DFT results

DFT (r2SCAN) predicts that monoclinic CaWO4 (calcium tungstate) (space group #15) has a cell length a of 7.414 Å, a b-axis length of 11.34 Å and a c-axis length of 5.243 Å.
DFT (r2SCAN) gives tetragonal SrCa2LaIr (space group #123) a cell length a of 5.795 Å and a c-axis length of 5.521 Å.